Computed values

Compound  Space group  System  Method  Result
SnWO₅  Cc  uniaxial strain ∥ [010]: -3%  r²SCAN  longest distance from Sn to its first shell of neighbours 2.234 Å; mean transverse strain 0.847 %
MoB₄  Immm  biaxial ε_∥ = +1%, (001) plane  PET-MAD-S 1.6 (machine-learned potential)  energy relative to the unstrained cell 3.238 meV/atom; mean in-plane stress, positive in tension 6.046 GPa